[DFT (PBEsol)] Nb3W2Mo (space group P4mm), neutral Mo-on-Nb antisite (next to 4 Mo and 4 W), 24-atom cell, from the pure elements: E_f = 0.1 eV
[DFT (PBEsol)] Sc3Rh7P4 (space group C2/m, no. 12), neutral V_Rh (site 2 of 4), 28-atom supercell, referenced to the pure elements: E_f = 1.9 eV
[r2SCAN meta-GGA] lacunar spinel Mo4GaSe8, Fe_Ga, sublattice concentration 1/4: a-axis length = 10.24 Å, ⟨d⟩ from the doped site to its 4 NNs = 2.417 Å, volume change per atom = -0.011 %
[vdW-DF-cx] TiWAl6 (space group C2/m), Hf substituting for Ti, 1 in 6 (remark: doubtful: it includes the strain energy of another functional's geometry): energy of substitution = 0.2 eV
[DFT-LDA] V11Co(001) surface (space group Immm, no. 71), 6.1 Å slab: electronic density of states near the Fermi level (within about 0.2 eV) = 1.740 states/eV per atom
[r2SCAN+D3(BJ)] Y6Se2S3 (space group P-1, no. 2): electronic density of states near the Fermi level (within about 0.4 eV) = 0.566 states/eV per atom
[BEEF-vdW] β-Li3TaO4 (space group C2/c, no. 15), Co_Li (site 3 of 3), sublattice concentration 1/12: net spin magnetization integrated over the cell = 2.001 μ_B, maximum site-projected spin moment = 1.941 μ_B
[DFT (PBEsol)] CaY2Pd (space group P4/mmm), Sc substituting for Y, 1 in 16: electronic density of states near the Fermi level (within about 0.4 eV) = 1.172 states/eV per atom
[HSE06 hybrid DFT] wurtzite-derived Mg2PN3, Co_P, 25% Co substitution: a-axis length = 9.729 Å, lattice parameter b = 5.662 Å, cell length c = 4.766 Å, ⟨d⟩ from the doped site to its 4 NNs = 1.745 Å, volume change per atom = 1.802 %
[SCAN+rVV10] Ba2In2O5(001) surface (space group C2/m, no. 12), 5.9 Å slab: EA = 3.6 eV
[r2SCAN meta-GGA] MgLu2Ge2 (space group P4/mbm, no. 127): E_form = -0.8 eV atom⁻¹
[MGGAC] PtV2S6 (space group C2/m, no. 12), 2D slab, layer count 2: work function φ = 5.9 eV
[vdW-DF3-opt1] Sc2Ag2Al(110) surface (space group Cmmm, no. 65), 12.6 Å slab: electronic density of states near the Fermi level (within about 0.2 eV) = 0.950 states/eV per atom
[r2SCAN+D4] LiAgAl2Se4 (space group I-4, no. 82), neutral V_Se, 32-atom supercell, referenced to the pure elements: E_f = 3.6 eV
[SCAN+rVV10] ScMnFe4 (space group F-43m), Mo substituting for Fe, 25% Mo (remark: doubtful): electronic density of states near the Fermi level (within about 0.4 eV) = 0.664 states/eV per atom, spin polarization around the Fermi energy = -14.87 %, net spin magnetization integrated over the cell = 7.816 μ_B, maximum site-projected spin moment = 3.675 μ_B
[r2SCAN meta-GGA] TiNb(001) surface (space group P4/nmm, no. 129), 12.9 Å slab: work function φ = 3.3 eV